Calculations on a (110) slab of magnesium bismuthate in P4_2/mnm, No. 136 (3 O termination above Bi4Mg2O6, from the bulk band edges) with HSE06 yield an ionisation energy of 8.91 eV.
With r2SCAN+rVV10, we obtain for a (001) slab of Ca2SnSe3 in Immm, No. 71 (half a plane of SnSe termination above CaSe, from the bulk band edges) an ionisation energy of 4.96 eV.
With r2SCAN, we obtain for the (100) surface of PtSe in P42/mmc (ending in half a plane of PtSe2 over Pt, from the bulk band edges) an ionisation energy of 5.79 eV.
With r2SCAN+rVV10, we obtain for a (01-12) slab of manganese phosphorus triselenide in R-3, No. 148 (half a plane of Se termination above Mn, 2 Se and P, from the bulk band edges) an ionisation energy of 5.36 eV.
Calculations on a (01-12) slab of yttrium scandate in R-3, No. 148 (O termination above O and Y, from the bulk band edges) with HSE06 yield an ionisation energy of 6.09 eV.
Calculations on the (111) surface of CaV2O6 in C2/m (ending in O over O and O, from the bulk band edges) with HSE06 yield an ionisation energy of 8.79 eV.
With HSE06, we obtain for a (010) slab of Y3Si5ON9 in Pbcm, No. 57 (Y termination above 2 N (out of SiON2) and 2 Y, from the bulk band edges) an ionisation energy of 4.22 eV.
With HSE06, we obtain for a (01-12) slab of SrMnF6 in R-3m, No. 166 (F termination above 2 F, from the bulk band edges) an ionisation energy of 10.54 eV.
Calculations on a (112) slab of BaSnS3 in Pnma, No. 62 (half a plane of S termination above half a plane of S and 2 S, from the bulk band edges) with HSE06 yield an ionisation energy of 6.14 eV.
With r2SCAN, we obtain for a (001) slab of stannite copper cadmium tin sulfide in I-42m, No. 121 (half a plane of Cu termination above 2 S, from the bulk band edges) an ionisation energy of 4.99 eV.
Calculations on a (11-20) slab of SrInAsO in P6_3mc, No. 186 (SrInAsO termination above SrInAsO, from the bulk band edges) with r2SCAN yield an ionisation energy of 4.37 eV.
With r2SCAN, we obtain for a (210) slab of luzonite-type InGa3P4 (half a plane of Ga termination above P, from the bulk band edges) an ionisation energy of 5.24 eV.